DFT results

KClO3 phase II [R3m]
functional: r2SCAN meta-GGA
magnetic moment per atom: 0.00 μB/atom

TlAgSe [P4/nmm]
functional: HSE06 with spin-orbit coupling
computed bandgap energy: 0.80 eV